Computed values

Crystal & Space group & Method & Remark & Highest optical phonon frequency at Γ [cm^-1] \\
\hline
orthorhombic ScZnGaO$_{4}$ & Imma & PET-OMat-S (machine-learned potential) & without LO-TO splitting & 634 \\
hexagonal dipotassium diselenide & P6$_{3}$/mmc & r²SCAN & without LO-TO splitting & 255 \\